First-principles data

With HSE06, we obtain for N on C's site in C (Fd-3m) (charge 0, spin 1/2, about C3v symmetry, nucleus: C with 4 C at 1.53 to 1.55 Å, 2.35 Å from the atom with the most spin, mean of 3 alike) an A(¹³C) principal value (smallest in magnitude) of 32.8 MHz, a middle principal component of the carbon-13 HFC tensor (ordered by magnitude) of 33.1 MHz, a ¹³C hyperfine principal value Azz (largest in magnitude) of 42.1 MHz and a core-polarization contribution to the ¹³C isotropic hyperfine coupling constant of -2.23 MHz.
Calculations on a silicon vacancy in 4H-SiC (4H polytype, charge -3, spin 1/2, on the quasi-cubic site of Si, about Cs symmetry, nucleus: C with 4 Si at 1.88 to 1.90 Å, 2.99 Å from the atom with the most spin, mean of 2 alike) with HSE06 yield an A(¹³C) principal value (smallest in magnitude) of 3.04 MHz, a middle principal component of the carbon-13 HFC tensor (ordered by magnitude) of 3.23 MHz, a ¹³C hyperfine principal value Azz (largest in magnitude) of 7.17 MHz and a core-polarization contribution to the ¹³C isotropic hyperfine coupling constant of -0.94 MHz.